Simulation summary

## V4O9 [Pnma, orthorhombic], [010] axis strained uniaxially by +0.5%
MACE-MPA-0 (machine-learned potential) results
energy relative to the unstrained cell: 0.122 meV/atom
uniaxial stress, positive in tension: 0.626 GPa

## Ni5Au [P4/mmm, tetragonal]
revTPSS results
net magnetic moment: 0.5 μB/atom

## ordered Ga0.6Al0.4As [I-4m2, tetragonal], [100] axis strained uniaxially by +1.5%
PET-MAD-S 1.6 (machine-learned potential) results
energy relative to the unstrained cell: 1.485 meV/atom
uniaxial stress, positive in tension: 1.458 GPa

## Ga2Al2Se3S [P3m1, trigonal], P = 3 GPa
rev-vdW-DF2 results
volume: 22 Å³/atom

## RuGaCl6 [R-3, rhombohedral], (0001) in-plane biaxial strain of -1.5%
r²SCAN results
volume: 20 Å³/atom

## Sc2In2P3F3 [C2], -1.5% uniaxial strain along [010]
BEEF-vdW results
calculated smallest direct gap: 0.720 eV

## WO2Br2 [P4/mmm]
RPA@r2SCAN results
formation energy: -1.4 eV/atom
observed: WO2Br2 (phase not stated): formation enthalpy -170.3 kcal/mol (298 K)

## CdPb2SnS4 [C2/m, monoclinic]
r²SCAN results
transverse speed of sound in a polycrystal: 2.005 km/s
elastic Debye temperature: 229.8 K

## CrMnF6 [R-3, rhombohedral]
GGA-PBEsol results
lowest optical phonon at the zone centre (negative if imaginary): 79.74 cm⁻¹

## Ti8NiZn3 [P4/mmm, tetragonal]
HSE06 results
density of states within about 0.4 eV of the Fermi level: 0.564 states/eV per atom

## Mg3LuTi2N3O3 [C2/m, monoclinic]
HSE06 results
density of states within about 0.4 eV of the Fermi level: 0.187 states/eV per atom

## černýite (Cu2CdSnS4), [110] axis strained uniaxially by -1%
GGA-PBEsol results
energy relative to the unstrained cell: 0.536 meV/atom
uniaxial stress, positive in tension: -0.757 GPa

## HfSnO4 [Pmn21, orthorhombic], [001] axis strained uniaxially by +1%
r²SCAN results
calculated smallest direct gap: 3.035 eV

## Mn4Fe4Pt [I4/mmm, tetragonal]
MS-PBEl results
net magnetic moment: 1.5 μB/atom

## MgTiS3 [C2/c]
GGA-PBEsol results
calculated band gap: 1.4 eV

## MgP2 [Cmce, orthorhombic]
LAK results
mean electron effective mass: 0.22 m_e